First-principles data

We ran vdW-DF3-opt1 on Rh2Sn3 (space group P63/mmc, no. 194) and found that its density of states within about 0.2 eV of the Fermi level is 0.384 states/eV per atom.

We ran r2SCAN on the (100) surface of Sc2MnRh3 (space group Cmmm) (6.5 Å film) and found that its density of states within about 0.2 eV of the Fermi level is 0.501 states/eV per atom, its spin polarisation near the Fermi level is -10.54 % and its largest spin moment on one atom is 4.374 μB.

When the (001) facet of Ni8Al (space group I4/mmm, no. 139) (5.2 Å film) is calculated with optPBE-vdW, the density of states within about 0.2 eV of the Fermi level is 1.656 states/eV per atom, the spin polarisation near the Fermi level is -64.06 % and the largest spin moment on one atom is 0.561 μB.

When the (001) surface of InAl8 (space group I4/mmm) (8.0 Å film) is calculated with r2SCAN (remark: doubtful), the density of states within about 0.2 eV of the Fermi level is 0.461 states/eV per atom.

When the (001) facet of Ti5NbAl6 (space group Immm, no. 71) (11.9 Å film) is calculated with HSEsol, the density of states within about 0.2 eV of the Fermi level is 0.519 states/eV per atom.

We ran PBEsol on the (110) facet of MgLaCuZn (space group F-43m, no. 216) (12.2 Å film) and found that its density of states within about 0.2 eV of the Fermi level is 0.608 states/eV per atom.

We ran HSE06 on the (100) surface of Au6AgIn2 (space group P42/mnm) (8.9 Å film) and found that its density of states within about 0.2 eV of the Fermi level is 0.267 states/eV per atom.

When the (11-20) facet of SrGaSi (space group P-6m2, no. 187) (10.4 Å film) is calculated with r2SCAN, the density of states within about 0.2 eV of the Fermi level is 0.371 states/eV per atom.

When the (110) facet of Ti2FeCoSb2 (space group I-42d, no. 122) (4.1 Å film) is calculated with WC, the density of states within about 0.2 eV of the Fermi level is 0.594 states/eV per atom, the spin polarisation near the Fermi level is -21.16 % and the largest spin moment on one atom is 0.837 μB.

When the (001) facet of Au5Cu2 (space group C2/c, no. 15) (10.9 Å film) is calculated with r2SCAN+SOC (remark: doubtful: the cells may differ in a second way, such as a distortion that only some of them made, so their differences needn't come from the stated change), the density of states within about 0.2 eV of the Fermi level is 0.277 states/eV per atom.

We ran r2SCAN+SOC on the (100) surface of LaScRhSi2 (space group I-4m2) (6.2 Å film) and found that its density of states within about 0.2 eV of the Fermi level is 0.595 states/eV per atom.

We ran r2SCAN on the (100) surface of VNiSi (space group Pnma) (14.8 Å film) (remark: doubtful: the cells may be in different spin or electronic states, so their differences needn't come from the stated change) and found that its density of states within about 0.2 eV of the Fermi level is 0.920 states/eV per atom.

When BaMgAu2Zn (space group I-4m2, no. 119) is calculated with r2SCAN+SOC, the density of states within about 0.2 eV of the Fermi level is 0.400 states/eV per atom.

When the (100) facet of SrCa2Ga2 (space group I4/mmm, no. 139) (14.5 Å film) is calculated with vdW-DF, the density of states within about 0.2 eV of the Fermi level is 0.808 states/eV per atom.

We ran HSE06 on the (100) facet of PdCu5 (space group Cmmm, no. 65) (5.5 Å film) and found that its density of states within about 0.2 eV of the Fermi level is 0.272 states/eV per atom.

We ran PBEsol on TiNb2Mo (space group F-43m, no. 216) and found that its density of states within about 0.2 eV of the Fermi level is 1.464 states/eV per atom, its mean Fermi velocity is 4.560 10⁵ m/s, its shear modulus (Hill average) is 33.48 GPa, its Young's modulus (Hill average) is 94.72 GPa, its elastic constant C11 is 259.4 GPa and its elastic constant C12 is 147.4 GPa.

We ran TM on Hf5MnFe4 (space group P4/mmm, no. 123) and found that its density of states within about 0.2 eV of the Fermi level is 0.370 states/eV per atom.

We ran HSE06 on the (10-10) facet of Fe2CoNi3 (space group P-3m1, no. 164) (8.5 Å film) (remark: doubtful: the cells may be in different spin or electronic states, so their differences needn't come from the stated change) and found that its density of states within about 0.2 eV of the Fermi level is 0.273 states/eV per atom, its spin polarisation near the Fermi level is -16.34 % and its largest spin moment on one atom is 3.321 μB.

When the (10-10) surface of Er (space group P63/mmc) (6.1 Å film) is calculated with PBEsol (remark: doubtful), the density of states within about 0.2 eV of the Fermi level is 8.212 states/eV per atom.

When the (110) facet of Zr2Ta2Rh (space group I4/mmm, no. 139) (4.7 Å film) is calculated with r2SCAN+D3(BJ)+SOC, the density of states within about 0.2 eV of the Fermi level is 1.233 states/eV per atom.

We ran r2SCAN on La2PtSe (space group P63/mmc) and found that its density of states within about 0.2 eV of the Fermi level is 0.473 states/eV per atom.

When a (0001) thin film of CrAl3 (about 9 Å thick) is calculated with r2SCAN, the density of states within about 0.2 eV of the Fermi level is 0.516 states/eV per atom, the spin polarisation near the Fermi level is -21.00 % and the largest spin moment on one atom is 3.283 μB.

When V2IrC (space group P63/mmc, no. 194) is calculated with r2SCAN, the density of states within about 0.2 eV of the Fermi level is 0.575 states/eV per atom.

We ran v2-sregTM on the (001) surface of Ta8Pt (space group Fmmm) (6.8 Å film) and found that its density of states within about 0.2 eV of the Fermi level is 1.425 states/eV per atom.